1. clean Ru(0001), tricarbonyl(2,3-dimethylbutadiene)ruthenium adsorbed on a full inhibitor layer of butanethiol (bound by BuSH → C4H9S* + ½ H2; 5.7 per nm²), less one molecule per cell,, in-plane cell area 1.57 nm²: optB88-vdW//r2SCAN+rVV10 (remark: not checked against measurements) energy change on adsorption of the intact molecule (negative if bound) -0.81 eV
2. bare W(110), WF6 adsorbed, 1.13 nm² cell: rev-vdW-DF2//r2SCAN+rVV10 (remark: this method missed its lab check on desorption; a lower, reacted state exists) energy change on adsorption of the intact molecule (negative if bound) -1.66 eV
3. clean TiN(100) surface, MoCl5 adsorbed on a full inhibitor layer of butylsilane (bound by SiH3(nBu) → SiC4H11* + ½ H2; 5.6 per nm²), less one molecule per cell,, 1.78 nm² periodic slab, gas held at 10 Pa: transition-state theory on rev-vdW-DF2//r2SCAN+rVV10 (remark: not checked against measurements; the adsorbed precursor is ionized, so this holds only at about one per cell; with estimated vibrations) log₁₀ of the equilibrium fractional surface coverage of the undissociated molecule at 400 °C, reactions excluded -7.0
4. non-crystalline HfO2 with 6.7 surface OH groups per square nanometer, reaction O-H* + Hf(NMe2)4 → O-Hf(NMe2)3* + HNMe2 (Hf(NMe2)4 = tetrakis(dimethylamido)hafnium) at a full inhibitor layer of benzotriazole (bound by benzotriazole + OH* → C6H4N3* + H2O; 4.2 per nm²), less one molecule per cell,, in-plane cell area 1.19 nm²: ωB97M-V//r2SCAN+rVV10 (remark: not checked against measurements; a surface atom is drawn up, over an unknown barrier; one patch of a glass that a learned potential made) reaction energy before product desorption, relative to the separated reactants 0.41 eV, overall energy change of reaction from isolated reactants to isolated products -0.12 eV
5. hexagonal La2O3(0001) surface with a hydroxyl density of 10.0 OH/nm², reaction [C6H6N]* + HfCl4 → Cl* + [C6H6N]HfCl3 at a full inhibitor layer of aniline (bound by aniline + OH* → C6H6N* + H2O; 3.3 per nm²), less one molecule per cell,, in-plane cell area 1.20 nm²: optB88-vdW//r2SCAN+rVV10 (remark: not checked against measurements; in the adsorbed product the ligand only bridges to the surface; the slab has a lower form; the surface has many forms, and lower ones may exist) reaction energy before product desorption, relative to the separated reactants -1.57 eV
6. amorphous Ta2O5 with 4.7 OH per nm², dicarbonyl(methylcyclopentadienyl)(nitrosyl)molybdenum adsorbed, 1.27 nm² cell: rev-vdW-DF2//r2SCAN+rVV10 (remark: not checked against measurements; one patch of a glass that a learned potential made; the slab has a lower form) energy change on adsorption of the intact molecule (negative if bound) -1.10 eV
7. non-crystalline Al2O3 with 7.2 surface OH groups per square nanometer, reaction O-H* + MoO2Cl2 → O-MoO2Cl* + HCl at a full inhibitor layer of acetylacetone (enol) (bound by Hacac + OH* → C5H7O2* + H2O; 3.6 per nm²), less one molecule per cell,, 1.11 nm² periodic slab, gas held at 10 Pa: transition-state theory on rev-vdW-DF2//r2SCAN+rVV10 (remark: not checked against measurements; from a constrained structure, not a true saddle; one patch of a glass that a learned potential made; the slab has a lower form; the top may be a constrained point on the way into the layer; with estimated vibrations) log10 of the net rate per site in s⁻¹ at 400 °C, ignoring competing reactions -1.8, log10 of the net rate per site in s⁻¹ at 550 °C, ignoring competing reactions -1.7
8. disordered RuO2 on Ru(0001) with an OH density of 3.8 nm⁻² (ruthenium native-oxide model), reaction O-H* + Hf(NMe2)4 → O-Hf(NMe2)3* + HNMe2 (Hf(NMe2)4 = tetrakis(dimethylamido)hafnium) at a full inhibitor layer of butanethiol (bound by BuSH + OH* → C4H9S* + H2O; 3.8 per nm²), less one molecule per cell,, in-plane cell area 1.57 nm²: rev-vdW-DF2//r2SCAN+rVV10 (remark: not checked against measurements; its electronic state is in doubt; one patch of a glass that a learned potential made; the reference layer relaxed to a lower form) reaction energy before product desorption, relative to the separated reactants -0.55 eV
9. wurtzite CoO(0001) with 5.7 bridging OH per nm² (a model of cobalt's native oxide), reaction MoO2Cl2 → MoO2Cl* + Cl* at a full inhibitor layer of aniline (bound by aniline + OH* → C6H6N* + H2O; 3.6 per nm²), 1.40 nm² cell: r2SCAN+rVV10 (remark: not checked against measurements; a higher saddle may lie on the way; from a constrained structure, not a true saddle) energy of the transition state with respect to the separated reactants -1.87 eV, surface reaction barrier starting from the adsorbed state 0.09 eV, change in transition-state energy due to the inhibitor (inhibited − uninhibited, most favorable site on each) 0.61 eV
10. Si-H/NH-terminated β-Si3N4(0001) (6.0 and 6.0 nm⁻², respectively), reaction Ru(dmbd)(CO)3 → Ru(dmbd)(CO)2* + CO (Ru(dmbd)(CO)3 = tricarbonyl(2,3-dimethylbutadiene)ruthenium), 1.50 nm² periodic slab, gas held at 10 Pa: transition-state theory on ωB97M-V//r2SCAN+rVV10 (remark: r2SCAN+rVV10 missed its lab check on sticking probabilities) Arrhenius activation energy Ea with the adsorbed state as initial state, T = 250 °C 2.26 eV, log10(k/s⁻¹) from the adsorbed state at 250 °C -7.5, log10 of the back-reaction rate constant in s⁻¹ at 250 °C 6.9, log10 of the reaction probability at 250 °C -19.9
11. SiO2(101) in the α-cristobalite phase functionalized with Si-H groups at 4.9 nm⁻², reaction Ru(PhEt)(Et-chd) → RuC16H22(H)* (in which its Ru-C bond parts, with what it took from the surface in brackets; Ru(PhEt)(Et-chd) = (1-ethyl-1,4-cyclohexadiene)(ethylbenzene)ruthenium), in-plane cell area 1.63 nm²: ωB97M-V//r2SCAN+rVV10 (remark: not checked against measurements) reaction energy before product desorption, relative to the separated reactants -0.40 eV
12. Si(100)-(2×1) surface with one NH2 and one H per dimer and all NH2 groups aligned on one side of the row, reaction Si-H* + HfCl4 → Si-HfCl3* + HCl, 1.18 nm² periodic slab, gas held at 10 Pa: transition-state theory on rev-vdW-DF2//r2SCAN+rVV10 (remark: this method missed its lab check on sticking probabilities; with estimated vibrations) log10 of the net rate per site in s⁻¹ at 150 °C, ignoring competing reactions -9.9, log10 of the net rate per site in s⁻¹ at 250 °C, ignoring competing reactions -5.5, log10 of the net rate per site in s⁻¹ at 350 °C, ignoring competing reactions -4.3, log10 of the net rate per site in s⁻¹ at 450 °C, ignoring competing reactions -3.7
13. bare Cu(111), reaction [C6H4N3]* + Ru(tmm)(CO)3 → [C6H4N3]Ru(tmm)(CO)2* + CO (Ru(tmm)(CO)3 = tricarbonyl(trimethylenemethane)ruthenium) at a full inhibitor layer of benzotriazole (bound by benzotriazole → C6H4N3* + ½ H2; 4.7 per nm²), less one molecule per cell,, 1.48 nm² cell, gas at 10 Pa: transition-state theory on rev-vdW-DF2//r2SCAN+rVV10 (remark: not checked against measurements; with estimated vibrations) log10(k/s⁻¹) from the adsorbed state at 250 °C -10.0, log10(k_des/s⁻¹) of the gaseous product at 250 °C 7.7, log10 of the reaction probability at 250 °C -24.2
14. Cu2O(100) with 5.6 bridging OH per nm² (a model of copper's native oxide), carrying the product of O-H* + MoOCl4 → O-MoOCl3* + HCl, H2 adsorbed, 1.43 nm² cell, gas at 10 Pa: transition-state theory on HSE06-D3(BJ)//r2SCAN+rVV10 (remark: not checked against measurements; its electronic state is in doubt; the precursor's own reaction is doubtful) log₁₀ of the equilibrium fractional surface coverage of the undissociated molecule at 250 °C, reactions excluded -6.8
15. Si0.5Ge0.5(100)-(2×1), with one H on each dimer atom, reaction Si-H* + Ru(dmbd)(CO)3 → Si-Ru(CO)3(dmbd·H)* (Ru(dmbd)(CO)3 = tricarbonyl(2,3-dimethylbutadiene)ruthenium), 1.22 nm² cell: r2SCAN+rVV10 (remark: this method missed its lab check on barriers; one random arrangement of the alloy; the saddle may be that of another motion) surface reaction barrier starting from the adsorbed state 1.42 eV, energy of the transition state with respect to the separated reactants 0.85 eV
16. bare Ir(111), reaction RuCp2 → C10H9Ru* + H* (by C-H scission; RuCp2 = bis(cyclopentadienyl)ruthenium), 1.02 nm² cell, gas at 10 Pa: transition-state theory on r2SCAN+rVV10 (remark: this method missed its lab check on sticking probabilities; a higher saddle may lie on the way; crowded by its periodic images; the adsorbed molecule has a nearly broken bond) Arrhenius activation energy Ea with the adsorbed state as initial state, T = 250 °C 1.18 eV, base-10 logarithm of the Arrhenius A factor for reaction from the adsorbed precursor state in s⁻¹ at 250 °C 13.2, log10(k/s⁻¹) from the adsorbed state at 250 °C 1.8
17. pristine NiSi(010) in the Pnma setting, where b is the smallest lattice parameter, reaction Ru(EtCp)2 → Ru(EtCp)* + EtCp* (Ru(EtCp)2 = bis(ethylcyclopentadienyl)ruthenium), in-plane cell area 1.13 nm²: r2SCAN+rVV10 (remark: not checked against measurements; the slab has a lower form) reaction energy before product desorption, relative to the separated reactants -3.23 eV
18. clean Pt(111), reaction Hf(NMe2)4 → Hf(NMe2)3* + NMe2* (Hf(NMe2)4 = tetrakis(dimethylamido)hafnium) at a full inhibitor layer of butanal (bound by butanal → C4H7O* + ½ H2; 5.4 per nm²), 1.67 nm² periodic slab, gas held at 10 Pa: transition-state theory on rev-vdW-DF2//r2SCAN+rVV10 (remark: not checked against measurements; from a constrained structure, not a true saddle; the reference layer relaxed to a lower form; with estimated vibrations) log10(k/s⁻¹) from the adsorbed state at 250 °C -31.9
19. hydroxylated monoclinic ZrO2(-111), with 4.5 bridging OH per nm², carrying the product of O-H* + RuCpEt(CO)2 → O-RuEt(CO)2* + CpH, reaction RuEt(CO)2* + H2 → RuH(CO)2* + C2H6, 1.33 nm² periodic slab, gas held at 10 Pa: transition-state theory on optB88-vdW//r2SCAN+rVV10 (remark: not checked against measurements; a higher saddle may lie on the way; the reference surface relaxed to a lower form) Arrhenius activation energy Ea with the adsorbed state as initial state, T = 250 °C 0.75 eV, log10(k/s⁻¹) from the adsorbed state at 250 °C 2.5, log10 of the back-reaction rate constant in s⁻¹ at 250 °C -0.9, log10 of the reaction probability at 250 °C -10.0
20. clean Co(0001), MoO2Cl2 adsorbed on a full inhibitor layer of trimethoxy(propyl)silane (bound by Si(nPr)(OMe)3 → SiC6H15O3* + ½ H2; 1.4 per nm²), in-plane cell area 1.47 nm²: r2SCAN+rVV10 shortest distance from the molecule's O to the surface's Co 1.98 Å, shortest distance from the molecule's Mo to the surface's Co 2.37 Å, vertical position of the precursor's Mo atom relative to the topmost non-hydrogen atom of the unperturbed layer, positive above -2.7 Å, net Bader charge on the adsorbed molecule -1.43 e
21. clean Ta(110), reaction SiMe3(NMe2) → SiMe3* + NMe2* (SiMe3(NMe2) = (dimethylamino)trimethylsilane), in-plane cell area 1.23 nm²: r2SCAN+rVV10 (remark: an unconfirmed saddle) lower bound on ν_imag of the transition state 88 cm^-1